Computed values

amorphous oxide with a metal composition of In:Ga:Zn = 4:1:1, In atom (with a share of the trapped electrons; neighbours O at 2.18, 2.19, 2.23 and 2.56 Å; nearest metal In at 2.95 Å; 1.73 Å from the defect) at an O vacancy holding one H (charge -1; as H on metal; the missing O was bonded to 2 In and 1 Ga; nearest metals In at 1.7 Å, In at 1.8 Å, In at 2.1 Å, In at 3.0 Å and In at 3.6 Å) | HSE06 on r²SCAN geometries (remark: such values missed their lab check, which had only other elements; a learned potential made the glass; it may ionize in a larger cell; metals trap two of the electrons, and in HSE06 such forms are almost never as stable as charge +1) | indium-115 quadrupolar coupling C_Q 200 MHz | ηQ 0.64
low-density a-InGaZnO4 model with ρ = 5.24 g·cm⁻³, In atom (neighbours O at 2.15, 2.21, 2.25, 2.30 and 2.48 Å; H at 1.76 Å; nearest metal Zn at 2.91 Å; 1.76 Å from the defect) at an O vacancy holding two H (charge 0; as two H on metals; the missing O was bonded to 2 Ga and 1 Zn; nearest metals Ga at 1.7 Å, Ga at 1.9 Å, Zn at 3.4 Å, In at 3.9 Å and Ga at 4.1 Å) | r2SCAN (remark: such values missed their lab check, which had only other elements; a learned potential made the glass; the sign means little, as η is near 1) | indium-115 quadrupolar coupling C_Q -299 MHz | ηQ 0.97
amorphous indium zinc oxide with an atomic In:Zn ratio of 1:1, In atom (bonded to 6 O; 3.74 Å from the defect) at an O vacancy (charge 0; the missing O was bonded to 1 In and 3 Zn; nearest metals Zn at 1.5 Å, Zn at 1.7 Å, Zn at 1.7 Å, Zn at 2.7 Å and In at 3.0 Å) | LAK on r²SCAN geometries (remark: such values missed their lab check, which had only other elements; a learned potential made the glass; it may ionize in a larger cell; includes a lasting rearrangement of the glass) | indium-115 quadrupolar coupling C_Q -137 MHz
amorphous In2O3, In atom (bonded to 6 O; 2.92 Å from the defect) at interstitial H (charge -1; as H on metal; nearest metals In at 1.9 Å, In at 2.0 Å, In at 2.9 Å, In at 3.0 Å and In at 3.2 Å) | LAK on r²SCAN geometries (remark: such values missed their lab check, which had only other elements; a learned potential made the glass; usually not the lowest form at this charge; the sign means little, as η is near 1) | indium-115 quadrupolar coupling C_Q 158 MHz
amorphous oxide with a metal composition of In:Ga:Zn = 2:1:1, In atom (with a share of the trapped electrons; neighbours O at 2.11, 2.13 and 2.21 Å; nearest metal In at 2.93 Å; 2.74 Å from the defect) at interstitial H (charge -1; as a hydroxyl; nearest metals Ga at 2.5 Å, Ga at 2.6 Å, In at 2.7 Å, In at 2.7 Å and In at 2.8 Å) | LAK on r²SCAN geometries (remark: such values missed their lab check, which had only other elements; a learned potential made the glass; metals trap two of the electrons, and in HSE06 such forms are almost never as stable as charge +1; includes a lasting rearrangement of the glass) | indium-115 quadrupolar coupling C_Q -291 MHz | ηQ 0.70
amorphous oxide with a metal composition of In:Ga:Zn = 4:2:3, In atom (bonded to 6 O at 2.12 to 2.31 Å), no defects, quench #3 | HSE06 on r²SCAN geometries (remark: such values missed their lab check, which had only other elements; a learned potential made the glass) | indium-115 quadrupolar coupling C_Q 118 MHz
amorphous oxide with a metal composition of In:Ga:Zn = 3:1:1, In atom (bonded to 6 O at 2.06 to 2.45 Å), no defects, quench #1 | r2SCAN (remark: such values missed their lab check, which had only other elements; a learned potential made the glass) | indium-115 quadrupolar coupling C_Q 64 MHz | ηQ 0.40
amorphous oxide with a metal composition of In:Ga:Zn = 3:1:2, In atom (bonded to 5 O at 2.09 to 2.26 Å), no defects, quench #6 | LAK on r²SCAN geometries (remark: such values missed their lab check, which had only other elements; a learned potential made the glass) | indium-115 quadrupolar coupling C_Q -229 MHz
amorphous oxide with a metal composition of In:Ga:Zn = 10:1:1, In atom (bonded to 5 O; 2.71 Å from the defect) at interstitial H (charge -1; as a hydroxyl; nearest metals In at 2.6 Å, In at 2.7 Å, In at 2.7 Å, In at 2.8 Å and In at 2.9 Å) | HSE06 on r²SCAN geometries (remark: such values missed their lab check, which had only other elements; a learned potential made the glass; it may ionize in a larger cell; metals trap two of the electrons, and in HSE06 such forms are almost never as stable as charge +1) | indium-115 quadrupolar coupling C_Q -347 MHz
amorphous indium zinc oxide with an atomic In:Zn ratio of 5:1, In atom (bonded to 6 O at 2.09 to 2.30 Å), no defects, quench #1 | r²SCAN with semicore states (remark: such values missed their lab check, which had only other elements; a learned potential made the glass) | indium-115 quadrupolar coupling C_Q -199 MHz
amorphous indium gallium oxide with an atomic In:Ga ratio of 1:1, In atom (bonded to 6 O at 2.06 to 2.30 Å), no defects, quench #3 | HSE06 on r²SCAN geometries (remark: such values missed their lab check, which had only other elements; a learned potential made the glass) | indium-115 quadrupolar coupling C_Q -287 MHz
amorphous indium zinc oxide with an atomic In:Zn ratio of 2:1, In atom (bonded to 6 O at 2.07 to 2.27 Å), no defects, quench #1 | HSE06 on r²SCAN geometries (remark: such values missed their lab check, which had only other elements; a learned potential made the glass) | indium-115 quadrupolar coupling C_Q -127 MHz
amorphous oxide with a metal composition of In:Ga:Zn = 5:1:3, In atom (bonded to 6 O; 2.61 Å from the defect) at interstitial H (charge +1; as a hydroxyl; nearest metals In at 2.6 Å, Zn at 2.6 Å, In at 2.6 Å, In at 2.6 Å and In at 2.7 Å) | r2SCAN (remark: such values missed their lab check, which had only other elements; a learned potential made the glass) | indium-115 quadrupolar coupling C_Q -198 MHz | ηQ 0.76
amorphous oxide with a metal composition of In:Ga:Zn = 5:1:6, In atom (bonded to 6 O at 2.11 to 2.32 Å), no defects, quench #4 | HSE06 on r²SCAN geometries (remark: such values missed their lab check, which had only other elements; a learned potential made the glass) | indium-115 quadrupolar coupling C_Q -207 MHz
amorphous In-Ga-Zn oxide (In:Ga:Zn = 2:2:1), In atom (bonded to 5 O at 2.08 to 2.17 Å), defect-free, quenched sample 6 | r²SCAN with semicore states (remark: such values missed their lab check, which had only other elements; a learned potential made the glass) | indium-115 quadrupolar coupling C_Q 196 MHz